Calculated properties

compound & space group & case & theory & energy of substitution [eV] \\
\hline
B3BiAsSb & P3m1 & Se substituting for As, 1 in 4 & SevenNet-l3i5 (machine-learned potential) & -0.09 \\